First-principles data

formula, space group, method, DOS at the Fermi level [per eV per atom]
WPd2Pt3, Cmmm, DFT-r2SCAN, 0.59